Q: What does DFT (r2SCAN) give for the (2-10) Ta5W4C10 surface (P-1)?
A: The surface energy γ is 1.56 J/m².

Q: What does hybrid DFT (HSE06) give for SrGeTeO6 (P312)?
A: The calculated Eg is 5.13 eV.

Task: estimate the DFT (r2SCAN) result for TaWCoSn (I4/mmm).
Answer: mass per unit volume 13.11 g cm⁻³, signed distance to the hull of all other phases (positive above) 147 meV atom⁻¹, cohesive energy (E_coh) 6.02 eV per atom and DOS at the Fermi level 0.32 per eV per atom

Q: What does DFT (r2SCAN) give for Zr3Ta3N (Fd-3m)?
A: The calculated Eg is 0.00 eV.

Q: What does r2SCAN+rVV10 give for Li8PbHg4Sn3Te16 (P-4)?
A: The V/N is 32.8 Å³/atom.

Task: estimate the DFT (r2SCAN) result for AlTeAt (Pnma).
Answer: mass per unit volume 5.20 g cm⁻³ and signed distance to the hull of all other phases (positive above) -20 meV atom⁻¹

Q: What does hybrid DFT (HSE06) give for AlNbN2 (P63mc)?
A: The calculated smallest direct gap is 1.80 eV and the calculated energy gap including spin-orbit interaction is 1.17 eV.

Task: estimate the DFT (r2SCAN) result for Sr3NiCu3 (C2/m).
Answer: formation energy per atom 0.01 eV per atom

Task: estimate the hybrid DFT (HSE06) result for NiAl3Si2O10 (Pnn2).
Answer: calculated Eg 2.90 eV

Q: What does r2SCAN+U give for PtTi11O24 (Pmm2)?
A: The net magnetic moment μ is 0.00 μB per atom.

Task: estimate the DFT (r2SCAN) result for Na6Li16Au7 (Fm-3m).
Answer: mass per unit volume 4.93 g cm⁻³, cohesive energy (E_coh) 2.26 eV per atom and DOS at the Fermi level 0.302 per eV per atom

Q: What does DFT (r2SCAN) give for the (111) GdGa surface (Cmcm)?
A: The work function Φ is 3.62 eV.

Task: estimate the DFT (r2SCAN) result for the (110) NbRh surface (P4/mmm).
Answer: work function Φ 4.37 eV

Q: What does DFT (r2SCAN) give for LaOs2B2 (Fddd)?
A: The modulus of elasticity in shear is 67 GPa and the elastic modulus is 180 GPa.

Q: What does r2SCAN+rVV10 give for the (201) IrAsTe surface (P213)?
A: The surface energy γ is 1.66 J/m².

Task: estimate the hybrid DFT (HSE06) result for AgCu3TiS4 (P-43m).
Answer: formation energy per atom -0.74 eV per atom

Task: estimate the DFT (r2SCAN) result for Mg2PtGa3 (P63/mmc) (no spin).
Answer: formation energy per atom -0.47 eV per atom

Q: What does r2SCAN+rVV10 give for the (100) PbLa3Sb4Se4S8 surface (P1)?
A: The surface energy γ is 0.42 J/m².

Task: estimate the DFT (r2SCAN) result for the (01-13) Nd6O7Se2 surface (P-3m1) (remark: on (01−13), with the saddle 0.75 eV below the gas).
Answer: r2SCAN activation energy for H2O dissociation from the gas phase 0.00 eV

Task: estimate the DFT (r2SCAN) result for LaMoO4Cl (Pc).
Answer: V/N 16.1 Å³/atom

Task: estimate the vdW-DF-cx result for Sr4Te3Cl2 (P-3m1).
Answer: mass per unit volume 4.26 g cm⁻³ and signed distance to the hull of all other phases (positive above) 39 meV atom⁻¹

Q: What does DFT (r2SCAN) give for Sr2CoTaO6 (P63/mmc)?
A: The net magnetic moment μ is 0.00 μB per atom.

Task: estimate the hybrid DFT (HSE06) result for Cr8V3O18 (P1).
Answer: V/N 9.9 Å³/atom

Task: estimate the r2SCAN+rVV10 result for ZnVO3F (Pca21).
Answer: formation energy per atom -2.44 eV per atom